Calculated properties

Those unreacted O-H bonds that were held in place (7 per cell) around the step O-H* + SiMe3(NMe2) → O-SiMe3* + HNMe2 on a-Al2O3 (7.2 OH/nm²) (A_cell = 1.1 nm²) was studied in finite-field PBEsol (remark: not checked against measurements; one small patch, and a learned potential made the glass; each bond is taken as a local mode), where its summed infrared intensity of their stretches (before the step, field normal to the surface) equals 277 km/mol.
diffusion of the pair of substitutional Ta and a vacancy on Ni sites along the Σ5 (310)[001] symmetric tilt grain boundary in CsCl-type NiAl was studied in DFT-r2SCAN (remark: not checked against measurements; a lower path may exist), where its migration barrier (along [001]) equals 2.20 eV, its migration barrier (along [1-30]) equals 4.94 eV, its migration barrier in the easiest direction minus the bulk's equals -0.57 eV and its migration barrier in the easiest direction minus the bulk's, plus the segregation energy equals -2.86 eV.
Within one-shot HSE06 on r2SCAN+rVV10 orbitals and geometries, a free-standing (-111) film of 6 cation layers cut from monoclinic (P21/c) ZrO2 (with 2 H2O taken up on each face, doped with 1 La for Zr and 1 interstitial H per 44 Å² cell, dopants in the outermost cation layer) (remark: the same calculation in r2SCAN+rVV10 missed its lab check) is found to have a segregation energy from the film's middle (negative if favorable) of -1.647 eV per La.
Within r2SCAN+rVV10, a free-standing (011) film of 8 cation layers cut from polar orthorhombic (Pca21) ZrO2 (polar axis c, with 1 × (O replaced by NH) on each face per 38 Å² cell) (remark: not checked against measurements; it may have no barrier to the lower form; only metastable) is found to have a change from the bulk in the spacing between cation layers 7 and 8 (counted from the polarization's positive face) of -13.9 %.
Within DFT (LDA), Al-doped monoclinic ZrO2 (P21/c) with Al on 12.5% of cation sites and charge-compensating vacancies on 3.12% of O sites (lattice-matched to the polar phase's (111) plane under +2% biaxial strain, own minimum-energy orientation, cation disorder from a single Zr28Al4O62 SQS) (remark: not checked against measurements; the polar phase is strongly distorted) is found to have an energy relative to the polar Pca21 film of 12.8 meV per formula unit.
Within LC-ωPBE-D3(BJ)/SMD//B3LYP-D4, the breaking of the Si-O bond in a cluster model of SiO2, Si(OH)3-OSi(OH)2F, on reaction with F⁻ in the aqueous phase (explicit solvation by 3 further H2O, 1 mol dm⁻³ etchant, by an associative mechanism) (remark: this method missed its lab check; the change with temperature is unreliable) is found to have a log10 of the Eyring rate per bond in s⁻¹ (80 °C, 1 mol/L of etchant) of 3.1.
Within r2SCAN molecular dynamics, the recoil ejection of SO3 from the surface of monolayer of MoS2, then modified (S replaced by 2 O: 5.7 per nm²) (kick along the outward normal to the group SO3 as a whole with ligands that it shared with its neighbours, which has 1 S-O and 1 O-Mo bonds to the surface and whose S lies 0.71 Å below the highest atom, 1.40 nm² cell at 0 K, one trajectory after a recoil of 2.007 eV) (remark: may be off, as the trajectory didn't conserve energy well) is found to have a rise of the SO3 (at 29.04 fs) of 0.530 Å, a rise of the SO3 (at 74.04 fs) of 1.03 Å, a rise of the SO3 (at 122.04 fs) of 1.51 Å, a rise of the SO3 (at 179.04 fs) of 2.02 Å and a rise of the SO3 (at 236.04 fs) of 2.52 Å.
An F atom (in F3W; bonded to W, and to W of the surface; one of 2 alike) of the adsorbed product of the step WF4* → WF3* + F* (earlier: WF6 dissociates at its bond to F, then the fragment gives F to the face) on bare W(110) (coverage 0.88 per nm²) was studied in PBEsol ΔSCF on r2SCAN+rVV10 geometries (remark: not checked against measurements; the product may have lower forms), where its core-level F 1s binding-energy shift (relative to F bonded to W in gaseous WF6, after adding the adsorbate-free surface's work function) equals -3.67 eV.
Within DFT-r2SCAN, a Si dangling bond (backed by three Si, a model of the Pb1 centre) with added F near the interface of SiO2 on Si(001) (model 2) (1.1 Å into the Si from interface 2) (remark: one site in one model; the site was built around H, so may be tight; a lower structure may be missing; not checked against measurements) is found to have a binding energy (positive if bound) relative to a free F atom (charge 0 before and after) of 5.57 eV, a binding energy (positive if bound) relative to a free F atom (Fermi level at the VBM of Si) of 5.57 eV, a binding energy (positive if bound) relative to a free F atom (Fermi level at mid-gap of Si) of 5.57 eV and a binding energy (positive if bound) relative to a free F atom (Fermi level at the CBM of Si) of 5.57 eV.
Within DFT-HSE06, a Si vacancy with added 4 H near the interface of SiO2 on the polar faces of 4H-SiC (depth 0.7 Å in the 4H-SiC, SiO2 on Si-face (0001), interface 1) (remark: one site in one model; the defect moves or rebonds away from this site; includes a wider rearrangement of the stack; not checked against measurements) is found to have a passivation reaction energy (negative if exothermic) exchanging atoms with H2 molecules (Fermi level at mid-gap of 4H-SiC) of -5.79 eV.
Within HSE06-D3(BJ)//r2SCAN+rVV10, the ligand transfer F* + MoO2Cl2 → Cl* + MoO2FCl, which hands Cl to a top Li atom (originally bonded to 5 F) on LiF(100) (1.18 nm² cell) (remark: not checked against measurements) is found to have an adsorption energy before reaction (negative if bound) of -0.89 eV and a reaction energy (from the separated reactants to the separated products) of 0.22 eV.
An In atom (bonded to 5 O; 2.44 Å from the defect) at an O vacancy (charge +2; the missing O was bonded to 2 In and 2 Zn; nearest metals Zn at 2.0 Å, In at 2.4 Å, Zn at 2.6 Å, In at 2.9 Å and Zn at 3.3 Å) in amorphous In-Zn-O with In:Zn = 1:5 was studied in LAK on r2SCAN geometries (remark: such values missed their lab check, which had only other elements; a learned potential made the glass; the sign means little, as η is near 1), where its quadrupole coupling C_Q of ¹¹⁵In equals -275 MHz.
P on Nb's site in Nb [Im-3m] was studied in DFT-r2SCAN (remark: the same calculation in PBEsol missed its lab check), where its relaxation volume equals -7.2 Å³, its slope of the formation energy with tensile biaxial strain in the (110) plane equals 36 meV/% and its slope of the formation energy with tensile strain under uniaxial stress along [100] equals 24 meV/%.
Within DFT-r2SCAN, cleavage fracture on a (111) plane decorated with Re_Rh substitutional defects in rhodium metal (Rh) [No. 225] (4.0 Re atoms/nm² (1 per 4 primitive surface cells), charge-neutral supercell, cleaved between atomic layers 2.19 Å apart) (remark: r2SCAN probably overstates the clean faces' magnetism) is found to have a rigid separation energy (at a rigid opening of 0.25 Å) of 0.481 J/m², a rigid separation energy (at a rigid opening of 0.45 Å) of 1.194 J/m², a rigid separation energy (at a rigid opening of 0.65 Å) of 1.935 J/m², a rigid separation energy (at a rigid opening of 0.9 Å) of 2.754 J/m², a rigid separation energy (at a rigid opening of 1.4 Å) of 3.894 J/m² and a rigid separation energy (at a rigid opening of 2.2 Å) of 4.688 J/m².
the gas-phase silylation Sn(N(CH3)2)4 + Si2H6 → Sn(N(CH3)2)3(SiH3) + SiH3N(CH3)2 was studied in ωB97X-D3(BJ), where its Sn-Si distance (new bond in the first product) equals 2.54 Å, its Sn-Si Mayer bond order (new bond in the first product) equals 0.92, its Hirshfeld charge on the Sn in the first product equals 0.52 e, its Si-N distance (new bond in the second product) equals 1.72 Å, its Si-N Mayer bond order (new bond in the second product) equals 1.11 and its Hirshfeld charge on the Si in the second product equals 0.34 e.
Sn replacing Ga near the interface of an amorphous Al2O3 layer on amorphous InGa3Zn2O8 (site in the amorphous InGa3Zn2O8 film, 1.1 Å off interface 1, CN = 4 (O)) was studied in DFT-HSE06 (remark: one site in one model), where its net spin moment (charge state +1) equals 0.00 μB, its length of the Sn atom's shortest bond, to O (charge state +1) equals 1.978 Å and its intrinsic atomic orbital (IAO) charge of the Sn atom (charge state +1) equals 1.81 e.
Within DFT-HSE06, a H-on-P substitution (H(P)) in GaAl3P4 [No. 215] (ordered alloy) is found to have a distance from the H atom to its nearest neighbour, Al (charge -2) of 1.70 Å and a displacement of the H atom from the lattice site (charge -2) of 1.70 Å.
Within r2SCAN on HSE06 geometries, the H-Al pair (H(i)–Al(Ti)) in rutile (titanium dioxide) (charge -1, spin 1/2, about C1 symmetry, nucleus: Al with 6 O at 1.87 to 1.97 Å, part of the defect, 3.49 Å from the atom with the most spin) is found to have a net spin on the atom (in its Voronoi cell) of 0.000 electrons.
The Cl-As pair (Cl(i)–As(Si)) in silicon (Si) (total spin moment of 1 μB in the +1 charge state and 0 μB in the 0 charge state, with a metastable structure in the +1 charge state) was studied in r2SCAN + one-dimensional multiphonon theory with HSE06 coupling (remark: it has rearranged away from the named sites; one charge is never the lowest (negative U); one charge would lose its carrier to a band; such values missed their lab check badly, and real capture can be far faster), where its direct multiphonon capture cross-section at 300 K (hole capture at charge 0) equals 1.3e-16 cm².
The N-Mg pair (N(C)–Mg(C)) in diamond (carbon) (lowest-energy configuration for each charge state) was studied in DD-r2SCAN, where its lowest principal value of the elastic dipole (positive if it expands the crystal) (charge +1, Fermi level at the valence band top) equals 25.8 eV, its middle principal value of the elastic dipole (positive if it expands the crystal) (charge +1, Fermi level at the valence band top) equals 25.8 eV and its highest principal value of the elastic dipole (positive if it expands the crystal) (charge +1, Fermi level at the valence band top) equals 35.1 eV.
A suspended (111)-oriented film, 1.19 nm in thickness, of silver (Ag) [No. 225] (slab of 5 atomic layers, ordered Cl adlayer (6.9 atoms/nm²) on the top surface, 300 K, transport along [1-21]) was studied in DFT-r2SCAN (remark: not checked against measurements; the adsorbed atoms are so close that they probably repel and overlap), where its ballistic conductance per width (Fermi level shifted by -0.2 eV) equals 12.1 G₀/nm, its ballistic conductance per width (Fermi level shifted by -0.1 eV) equals 11.6 G₀/nm, its ballistic conductance per width (Fermi level shifted by +0.1 eV) equals 11.0 G₀/nm and its ballistic conductance per width (Fermi level shifted by +0.2 eV) equals 10.3 G₀/nm.
Within r2SCAN+rVV10 on rescaled rev-vdW-DF2 geometries, substitutional Cu at the Ti site 0.8 Å below the Si/Ti-terminated TiSi(210) surface (unit-cell axes b < c < a) (remark: the same calculation in rev-vdW-DF2 missed its lab check on pure metals) is found to have a substitution energy (Cu taken from solid Cu, Ti returned to solid Ti) of 2.24 eV and a segregation energy (from the like site 5.1 Å deep, negative if this site is favored) of -0.87 eV.
Within r2SCAN ΔSCF on r2SCAN+rVV10 geometries, a Si atom (bonded to 4 Ta of the surface) of reacted Si2Cl6 (split into ClSi (on Ta), 5 × Cl (on Ta) and Si (on Ta)) on bare Ta(110) slab (surface coverage 0.81 nm⁻²) (remark: not checked against measurements; other products may be lower) is found to have a core-level Si 2p3/2 binding-energy shift (relative to Si bonded to 3 Cl and Si in gaseous Si2Cl6, after adding the adsorbate-free surface's work function) of -6.57 eV, an initial-state part of the Si 2p3/2 shift (relative to Si bonded to 3 Cl and Si in gaseous Si2Cl6, after adding the adsorbate-free surface's work function) of -3.06 eV and a final-state (screening) part of the Si 2p3/2 shift (relative to Si bonded to 3 Cl and Si in gaseous Si2Cl6, after adding the adsorbate-free surface's work function) of -3.51 eV.
An In atom (bonded to 5 O and 1 H; to 5 O without the defect; 2.06 Å from the defect) at interstitial H (charge -1; as H on metal; nearest metals In at 2.0 Å, In at 2.1 Å, In at 2.8 Å, In at 3.0 Å and Zn at 3.0 Å) in amorphous In-Zn-O with In:Zn = 2:1 was studied in HSE06 on r2SCAN geometries (remark: such values missed their lab check, which had only other elements; a learned potential made the glass; usually not the lowest form at this charge; includes a lasting rearrangement of the glass), where its quadrupole coupling C_Q of ¹¹⁵In equals 153 MHz.
Within rev-vdW-DF2, the dissociation of adsorbed SiI3N(CH3)2 to adsorbed N(CH3)2 and SiI3 on Si-terminated HfSi(210) (lattice constants b < c < a) (remark: this method missed its lab check; an adsorbate has partly split; it probably has a faster way to split; only an estimate, as no saddle converged) is found to have an activation barrier from the adsorbed reactant of 0.18 eV.
Within DFT-HSE06, a dangling bond on an In atom bonded to two P and one O, close to the interface of In-terminated InP(001) with Al2O3 (0.4 Å into the InP from interface 2, the lower cation-terminated (001) face of InP against Al2O3, total charge 0, reaction: In• + NH3 → In-NH2 + H) (remark: one path at one site in one model; the released atom ends up bonded, not free; not checked against measurements) is found to have an energy of the transition state relative to the neutral dangling bond alone and NH3 in the gas of 1.64 eV and an energy of the final state relative to the neutral dangling bond alone and NH3 in the gas of 0.80 eV.
Within r2SCAN on HSE06 geometries, a Pd-on-Si substitution (Pd(Si)) in beta-silicon nitride (charge -3, spin 1/2, about C1 symmetry, nucleus: N with 3 Si at 1.68 to 2.12 Å and 1 Pd at 2.06 Å, 2.06 Å from the atom with the most spin) is found to have a quadrupole coupling eQVzz/h of ¹⁴N of 1.12 MHz and a net spin on the atom (in its Voronoi cell) of 0.035 electrons.
Within r2SCAN with semicore states, an O atom (bonded to 3 Ga at 1.85 to 1.91 Å) (the lower in coupling of 2 such) in amorphous Ga2O3 (defect-free, quenched sample 6) (remark: such values missed their lab check; a learned potential made the glass) is found to have a quadrupole coupling C_Q of ¹⁷O of 5.97 MHz.
An interstitial Cl atom (Cl(i)) in molybdenum disilicide (MoSi2) [No. 139] (preferred site, Cl chemical potential from Cl2(g)) was studied in r2SCAN+rVV10 on rescaled r2SCAN geometries (remark: not checked against measurements), where its solution energy (without zero-point energy) equals 8.12 eV and its solution energy (with zero-point energy from r2SCAN) equals 8.17 eV.
H transfer from adsorbed SiHCl3 to the surface, leaving adsorbed SiCl3, on Si-terminated C54-TiSi2(111) already bearing 1.7 C6H6 per square nanometer (lateral cell area: 1.82 nm²) was studied in harmonic transition-state theory on optB88-vdW//rev-vdW-DF2 (remark: the same calculation in rev-vdW-DF2 missed its lab check on clean surfaces' barriers; any barrier to entering the layer is left out; no saddle, as the path falls straight to the products; may be too fast, as any rise to the separated fragments isn't counted), where its log10 of the reaction probability per collision from the gas (300 °C, if the layer doesn't block it) equals 0.0.
Within DFT-r2SCAN, an O atom (bonded to 2 Ga and 1 Zn; 3.07 Å from the defect) at an O vacancy holding one H (charge +1; as H on metal; the missing O was bonded to 2 Ga and 1 Zn; nearest metals Zn at 1.7 Å, Ga at 1.8 Å, Ga at 3.1 Å, Ga at 3.3 Å and Ga at 3.3 Å) in amorphous Ga-Zn oxide (Ga:Zn = 2:1) (remark: such values missed their lab check; a learned potential made the glass) is found to have a quadrupole coupling C_Q of ¹⁷O of 4.12 MHz and a field-gradient asymmetry η of 0.64.
Within harmonic transition-state theory on rev-vdW-DF2, the reaction Ru(chd)(CO)3* → Ru(cyclo[CH2CHCHCHCHCH])(CO)3* + H* on Ru(10-15) precovered with 11.8 H per nm² (1.69 nm² cell, chd: 1,3-cyclohexadiene) (remark: this method missed its lab check on clean surfaces' barriers; an adsorbed state may be short-lived; may be too fast, as any rise to the separated fragments isn't counted) is found to have a log10 of the forward rate constant in s⁻¹ (200 °C) of 8.8, a log10 of the forward rate constant in s⁻¹ (300 °C) of 9.7 and a log10 of the forward rate constant in s⁻¹ (400 °C) of 10.4.